At the HISS level, hexagonal SrPtP [P-6m2] (remark: without LO-TO splitting) shows a maximum zone-center phonon frequency (no LO-TO splitting) of 316 1/cm. At the DFT (LDA) level, ZnHg3Te4 [Amm2] (remark: without LO-TO splitting) shows a maximum zone-center phonon frequency (no LO-TO splitting) of 179 1/cm. According to MACE-MPA-0 (machine-learned potential), Zr4CN2O [P2/m] (remark: without LO-TO splitting) has a maximum zone-center phonon frequency (no LO-TO splitting) of 520 1/cm. According to PET-OMat-S (machine-learned potential), tetragonal InBi [P4/nmm] (sheared by +1.5% between the [100] and [001] axes) (remark: without LO-TO splitting) has a maximum zone-center phonon frequency (no LO-TO splitting) of 129 1/cm. According to SevenNet-l3i5 (machine-learned potential), rhombohedral BaMgCu₂ [R3m] (remark: without LO-TO splitting) has a maximum zone-center phonon frequency (no LO-TO splitting) of 232 1/cm. At the PET-OMat-S (machine-learned potential) level, trigonal YSc₃In₂N₆ [P3m1] (ε_biax = +4.5% in the (10-10) plane) (remark: without LO-TO splitting) shows a maximum zone-center phonon frequency (no LO-TO splitting) of 568 1/cm. At the DFT (PBEsol) level, CaMgPd2Al2 [P-3m1] (remark: without LO-TO splitting) shows a maximum zone-center phonon frequency (no LO-TO splitting) of 326 1/cm. According to DFT (PBEsol), Sr2PbO4-type Cd₂SnO₄ (ε_biax = -1.2% in the (100) plane) (remark: without LO-TO splitting) has a maximum zone-center phonon frequency (no LO-TO splitting) of 591 1/cm.